Compound	Space group	Method	Equilibrium volume V_0 from ML force field relaxation only (no DFT relaxation) [Å^3/atom]	MLIP formation energy (MLIP-relaxed structure, no DFT relaxation) [eV atom⁻¹]	MLP-predicted formation energy with respect to competing phases for a structure relaxed by the MLP only, without DFT [meV/atom]
ReScC₂	R-3m	a learned potential, on a structure that the potential relaxed and DFT didn't	10.70	-0.248	161